Calculated properties

Pt2IrO6 (platinum iridium oxide) in #162 by r²SCAN+rVV10 → magnetic moment per atom 0.00 μB/atom
GdIn3O6 (gadolinium indium oxide) in #14 by r²SCAN (remark: the magnetic order is undecided) → magnetic moment per atom 0.00 μB/atom